Calculations on the HCl adsorbate on a tetragonal MoSi₂(112) slab with Si termination and a pre-existing Cl adlayer of 8.1 atoms nm⁻² (surface cell area 1.24 nm²) with rev-vdW-DF2 (remark: the surface itself rearranges; the layer rearranges into a lower form than its reference; may include a further rebuilding of the surface) yield a Cl-H bond length within the adsorbate of 1.30 Å.